Computed values

Calculations on the PbBi2S4(001)/GaAs(100) interface, coincidence cell 2 with r²SCAN+rVV10 with HSE06 band edges yield a band offset VBM(PbBi2S4) − VBM(GaAs) of -0.857 eV and a band offset CBM(PbBi2S4) − CBM(GaAs) of -0.881 eV.

With r²SCAN+rVV10, we obtain for Sb(0001)/ThO2(110) an interfacial distance of 3.24 Å.

Calculations on Fm-3m LaN(100) on P-3m1 BaMg2P2(0001) with r²SCAN+rVV10 with HSE06 band edges yield a band offset VBM(LaN) − VBM(BaMg2P2) of 0.0636 eV and a band offset CBM(LaN) − CBM(BaMg2P2) of -1.05 eV.

Calculations on P63/mmc WSe2(0001) on P-1 Ca2V2O7(001) with r²SCAN+rVV10 with HSE06 band edges yield a band offset VBM(WSe2) − VBM(Ca2V2O7) of 2.68 eV and a band offset CBM(WSe2) − CBM(Ca2V2O7) of -0.412 eV.